Calculated properties

Task: estimate the HISS result for the (110) facet of BaZn2 [#74] (10.5 Å film).
Answer: density of electronic states g(E) within roughly 0.2 eV on either side of the Fermi level 0.487 states/eV per atom

Task: estimate the N12 result for the (11-20) facet of LaAuAs [#194] (8.8 Å film) (remark: doubtful: it includes the strain energy of another functional's geometry).
Answer: specific surface energy 0.8 J/m2

Task: estimate the r2SCAN result for the neutral magnesium vacancy in RbMg4P2As [#123] (32-atom cell, from the pure elements).
Answer: formation enthalpy 3.3 eV

Q: What does HISS give for the (11-20) surface of Co3Zn [R-3m] (3.8 Å film) (remark: doubtful: it includes the strain energy of another functional's geometry)?
A: The specific surface energy is 1.7 J/m2.

Task: estimate the LDA result for Y6ScInN8 [#10].
Answer: computed widest gap in the density of states around EF 0.385 eV and computed energy gap between occupied and unoccupied states 0.385 eV

Q: What does HISS give for a neutral Pd vacancy (next to 5 Hf, 3 Pd and 4 Si) in HfPdSi [P21/m] (36-atom cell)?
A: The density of electronic states g(E) within roughly 0.4 eV on either side of the Fermi level is 0.195 states/eV per atom.

Task: estimate the r2SCAN+D3(BJ) result for a neutral Se-on-S antisite (site 7 of 7) in WMo3S7Se [Cm] (24-atom cell, from the pure elements).
Answer: formation enthalpy 0.5 eV

Task: estimate the r2SCAN+D3(BJ)-ATM result for the (010) facet of CaYO2Cl [#12] (5.9 Å film).
Answer: specific surface energy 1.0 J/m2

Q: What does r2SCAN give for Hf5ZrS3 [#146]?
A: The E_f is -1.2 eV/atom.

Task: estimate the vdW-DF2 result for the (11-20) facet of Ir7Rh2 [#162] (9.4 Å film).
Answer: density of electronic states g(E) within roughly 0.2 eV on either side of the Fermi level 1.211 states/eV per atom

Task: estimate the PBEsol+DMFT result for a substitutional antimony impurity at the iron site in FeIr3 [#221] (1 in 8).
Answer: maximum dynamically screened moment of a d shell in the paramagnetic state 1.688 Bohr magnetons and largest equal-time local magnetic moment of any d shell 2.361 Bohr magnetons

Task: estimate the r2SCAN result for rock-salt HfN [#225].
Answer: density of electronic states g(E) within roughly 0.4 eV on either side of the Fermi level 0.288 states/eV per atom